First-principles data

Calculations on Li5Cd4Al2VS12 in P2 with r²SCAN yield a formation energy of -1.16 eV/atom.

Calculations on Ba2CuSb in #225 with r2SCAN+rVV10 yield a volume of 34.1 Å³/atom.

Calculations on CrTiO4 in Cmmm with r2SCAN+U yield a formation energy of -2.64 eV/atom.

With r2SCAN+U, we obtain for FeOF in #194 a volume of 12.3 Å³/atom.

Calculations on InAsSe3 in #31 (orbitals: As In Se) with r2SCAN+rVV10 yield an exfoliation energy of 17.8 meV/Å², a share of As s at the top of a free layer's filled states of 0.00 %, a share of As p at the top of a free layer's filled states of 0.00 %, a share of In s at the top of a free layer's filled states of 0.00 %, a share of In p at the top of a free layer's filled states of 0.00 % and a share of Se s at the top of a free layer's filled states of 0.00 %.

Calculations on LiMnFeIrPt2 in #123 with r²SCAN yield a density of 13.98 g/cm³, an energy above competing phases of 209 meV/atom, a cohesive energy of 4.98 eV/atom and a states at Fermi level of 0.38 per eV per atom.

With r²SCAN, we obtain for a (101)-oriented NbFeGe surface in #62 a work function of 4.20 eV.

With r2SCAN+rVV10, we obtain for Na4MgWO6 in #15 (element: Na) a binding energy of the loosest Na atom of 4.36 eV, a voltage for the loosest Na atom of 4.36 V, a volume that the loosest Na atom takes up of -4.6 Å³ and a change of the cell's net moment with one Na atom removed of 1 μB.

With r2SCAN+rVV10, we obtain for Y2MgTe4 in #21 (no spin) a volume of 32.0 Å³/atom.

With r2SCAN+rVV10, we obtain for Cs3RbCaCr3I12 in #148 a density of 4.66 g/cm³, an energy above competing phases of 34 meV/atom and a cohesive energy of 2.95 eV/atom.

Calculations on Ti5Si2O in #71 with r²SCAN yield a volume of 14.1 Å³/atom.

Calculations on CsRb2Ag3Bi2 in #166 with HSE yield a computed band gap of 1.56 eV.